DFT results

According to PBE0-D3(BJ)//ωB97X-D3(BJ), the pre-reactive complex for the oxidative addition reaction Ru(CH2CHCH2)2 + N2H4 → Ru(CH2CHCH2)2(NH2)2 in the gas phase (singlet) (remark: not checked against measurements) has an enthalpy at 298 K relative to the separated reactants of -104.8 kJ/mol.